rev-vdW-DF2 predicts that CH2CO(ads) → CH2C(ads) + O(ads) on the Ru(10-15) surface (remark: this method missed its lab check) has an Ea from the adsorbed reactant of 0.40 eV and an ETS − E(gas-phase reactant) of -1.98 eV.